Computed values

According to DFT (PBE), ZrSn2GeSi2N8 (Pm) (remark: doubtful: the cell and its end members may not have kept one structure) has an energy of mixing from Sn3GeSi2N8 and Zr3GeSi2N8 in the Pm structure of 11.23 meV/atom.